Q: What does transition-state theory on r2SCAN+rVV10 (no better than guessing on published processes) give for the initial uptake of tetrakis(ethylmethylamido)hafnium with no inhibitor on Cu(111) (bare) versus β-phase Si3N4(0001) terminated by OH at 6.0 per nm² and NH at 6.0 per nm² (at 10 Pa precursor) (remark: this method missed its lab check on sticking probabilities; first steps on ideal surfaces, not a film's selectivity; the slab has a lower form; this approach missed its lab check on selectivity; uptake on Cu(111) may be too high; uptake on hydroxylated Si3N4 may be too high)?
A: The log₁₀ of the uptake-rate ratio of Cu(111) to hydroxylated Si3N4 at 150 °C is 0.0, the log₁₀ of the uptake-rate ratio of Cu(111) to hydroxylated Si3N4 at 250 °C is 0.0 and the log₁₀ of the uptake-rate ratio of Cu(111) to hydroxylated Si3N4 at 350 °C is 0.0.